Task: estimate the r2SCAN result for a (101)-oriented surface of BaCr2As2 (I4/mmm) (3.8 Å film) (remark: not the ground state; doubtful: it includes the strain energy of another functional's geometry).
Answer: surface formation energy 0.72 J/m²

Task: estimate the PBE result for the (100) surface of Hf2CSi (Pmn21) (6.4 Å film) (remark: doubtful: it includes the strain energy of another functional's geometry).
Answer: surface formation energy 2.03 J/m²

Q: What does BLYP give for a (100)-oriented surface of LaFe2AsN (Cmcm) (3.8 Å film) (remark: doubtful: it includes the strain energy of another functional's geometry)?
A: The surface formation energy is 0.99 J/m².

Task: estimate the r2SCAN result for a (11-20)-oriented surface of LiCuPb (P63/mmc) (9.3 Å film) (remark: doubtful: it includes the strain energy of another functional's geometry).
Answer: surface formation energy 0.76 J/m²

Task: estimate the PBEsol result for a (11-20)-oriented surface of CdZnSe2 (R3m) (8.3 Å film).
Answer: surface formation energy 0.33 J/m²

Q: What does PET-OMAD-S (machine-learned potential) give for a (001)-oriented surface of tantalum monoboride (TaB) (Fm-3m) (11.5 Å film)?
A: The surface formation energy is 2.28 J/m².

Q: What does PBE give for a (10-10)-oriented surface of NiAs-type nickel bismuthide (P63/mmc) (14.2 Å film) (remark: doubtful: it includes the strain energy of another functional's geometry)?
A: The surface formation energy is 0.64 J/m².

Q: What does LDA give for the (001) surface of θ-Al2O3 (C2/m) (21.7 Å film)?
A: The surface formation energy is 1.90 J/m².
When Al2O3 (phase not stated) is measured, the mean surface energy is 0.9 J/m².

Q: What does PBEsol give for a (110)-oriented surface of Rh2CdSn (Fm-3m) (4.5 Å film)?
A: The surface formation energy is 1.30 J/m².

Task: estimate the PBEsol result for a (10-10)-oriented surface of CuAl3 (P-3m1) (4.8 Å film).
Answer: surface formation energy 0.77 J/m²

Task: estimate the MACE-MPA-0 (machine-learned potential) result for a (110)-oriented surface of FeNiS4 (P2/m) (8.1 Å film).
Answer: surface formation energy 0.35 J/m²

Q: What does PBEsol give for a (11-20)-oriented surface of hcp rhenium (P63/mmc) (9.6 Å film)?
A: The surface formation energy is 3.46 J/m².

Task: estimate the PBE result for a (110)-oriented surface of ZrCrRu2 (P4/mmm) (8.9 Å film).
Answer: surface formation energy 1.96 J/m²

Task: estimate the PBEsol result for a (100)-oriented surface of MgHg2 (I4/mmm) (9.8 Å film) (remark: doubtful: it includes the strain energy of another functional's geometry).
Answer: surface formation energy 0.67 J/m²

Task: estimate the SevenNet-l3i5 (machine-learned potential) result for the (001) surface of LiAgF4 (P21/c) (12.1 Å film).
Answer: surface formation energy 0.09 J/m²

Task: estimate the WC result for the (001) surface of PtSn4 (Ccce) (13.1 Å film) (remark: doubtful: it includes the strain energy of another functional's geometry).
Answer: surface formation energy 0.85 J/m²

Q: What does PET-MAD-S 1.6 (machine-learned potential) give for the (001) surface of ZrTi2N3 (Immm) (9.3 Å film)?
A: The surface formation energy is 3.13 J/m².

Q: What does r2SCAN give for a (0001)-oriented surface of tin dioxide (SnO2) (P3221) (12.8 Å film) (remark: doubtful: it includes the strain energy of another functional's geometry)?
A: The surface formation energy is 0.29 J/m².

Task: estimate the PBE result for a (11-20)-oriented surface of Ga3As2Sb (P3m1) (8.2 Å film) (remark: doubtful: it includes the strain energy of another functional's geometry).
Answer: surface formation energy 0.43 J/m²

Task: estimate the PBEsol result for the (001) surface of ThGeO4 (I41/a) (11.5 Å film).
Answer: surface formation energy 1.01 J/m²

Task: estimate the rSCAN result for the (001) surface of VCr2O6 (P42/mnm) (4.3 Å film) (remark: doubtful: it includes the strain energy of another functional's geometry).
Answer: surface formation energy 2.23 J/m²

Q: What does SevenNet-0 (machine-learned potential) give for a (010)-oriented surface of TaWSi4 (Cmmm) (15.9 Å film)?
A: The surface formation energy is 1.19 J/m².

Q: What does PET-OMAD-S (machine-learned potential) give for a (001)-oriented surface of tetragonal lanthanum dicarbide (I4/mmm) (6.5 Å film)?
A: The surface formation energy is 0.73 J/m².

Q: What does LDA give for the (11-20) surface of AgAl3 (P-6m2) (4.3 Å film) (remark: doubtful: it includes the strain energy of another functional's geometry)?
A: The surface formation energy is 1.24 J/m².

Task: estimate the LDA result for a (110)-oriented surface of cobalt (Co) (Fm-3m) (8.6 Å film) (remark: doubtful: it includes the strain energy of another functional's geometry).
Answer: surface formation energy 3.86 J/m²
Experimentally, Co (Fm-3m) has a mean surface energy of 2.282 J/m² (high temperature, near melting point).

Task: estimate the MACE-MPA-0 (machine-learned potential) result for a (010)-oriented surface of TaNbAsP (Imm2) (5.1 Å film).
Answer: surface formation energy 2.19 J/m²

Q: What does rigid-ion Morse (force field) give for a (010)-oriented surface of MgZn3O4 (Cm) (6.5 Å film)?
A: The surface formation energy is 1.27 J/m².

Task: estimate the PBEsol result for a (110)-oriented surface of In3PAs2 (C2221) (5.7 Å film).
Answer: surface formation energy 0.65 J/m²

Q: What does LDA (VWN) give for a (11-20)-oriented surface of NiAl2 (P-3m1) (7.0 Å film) (remark: doubtful: it includes the strain energy of another functional's geometry)?
A: The surface formation energy is 1.62 J/m².

Task: estimate the PBE result for a (11-20)-oriented surface of ScAlN2 (P3m1) (5.0 Å film) (remark: doubtful: it includes the strain energy of another functional's geometry).
Answer: surface formation energy 1.67 J/m²

Q: What does PBE give for a (11-20)-oriented surface of Be2BiI (P3m1) (6.2 Å film) (remark: doubtful: it includes the strain energy of another functional's geometry)?
A: The surface formation energy is -0.17 J/m².

Task: estimate the PBE+D3 result for a (11-20)-oriented surface of InAlZnO4 (R3m) (6.6 Å film) (remark: doubtful: it includes the strain energy of another functional's geometry).
Answer: surface formation energy 1.30 J/m²